r2SCAN predicts that PrPt in Cmcm has a ρλ figure of merit along the worst transport axis of 18.9 ×10⁻¹⁶ Ω m².
r2SCAN gives Au3MoHf4 in P4/mmm a ρλ figure of merit along the worst transport axis of 14.8 ×10⁻¹⁶ Ω m².
r2SCAN+rVV10 gives Ba2ScMg2Bi4 in C2/m a ρλ figure of merit along the worst transport axis of 328 ×10⁻¹⁶ Ω m².
r2SCAN predicts that ordered Zr1.5Ti0.5Pd in Cmmm has a ρλ figure of merit along the worst transport axis of 19.6 ×10⁻¹⁶ Ω m².
r2SCAN gives Ag3RhLa4 in P4/mmm a ρλ figure of merit along the worst transport axis of 16.5 ×10⁻¹⁶ Ω m².
r2SCAN predicts that InZn2Zr3 in P4/mmm has a ρλ figure of merit along the worst transport axis of 29.8 ×10⁻¹⁶ Ω m².
r2SCAN predicts that Au11PtSr in C2/m has a ρλ figure of merit along the worst transport axis of 26.2 ×10⁻¹⁶ Ω m².
r2SCAN predicts that Sn2AuLa in P2_1/m has a ρλ figure of merit along the worst transport axis of 131 ×10⁻¹⁶ Ω m².
r2SCAN gives Sn2Au4Ca3 in C2/m a ρλ figure of merit along the worst transport axis of 35.7 ×10⁻¹⁶ Ω m².
r2SCAN predicts that Au4PtY5 in P4/mmm has a ρλ figure of merit along the worst transport axis of 16.9 ×10⁻¹⁶ Ω m².
r2SCAN gives Pt8MgLa3 in R3m a ρλ figure of merit along the worst transport axis of 27.9 ×10⁻¹⁶ Ω m².
r2SCAN predicts that InAuBa in P-62m has a ρλ figure of merit along the worst transport axis of 25.4 ×10⁻¹⁶ Ω m².
r2SCAN gives SnAu5Ca6 in Immm a ρλ figure of merit along the worst transport axis of 18.0 ×10⁻¹⁶ Ω m².
r2SCAN gives Sc8Te in P-62m a ρλ figure of merit along the worst transport axis of 62.4 ×10⁻¹⁶ Ω m².
r2SCAN predicts that SrY3Ag4 in P4/mmm has a ρλ figure of merit along the worst transport axis of 13.3 ×10⁻¹⁶ Ω m².
r2SCAN predicts that AlAuZr6 in P4/mmm has a ρλ figure of merit along the worst transport axis of 20.6 ×10⁻¹⁶ Ω m².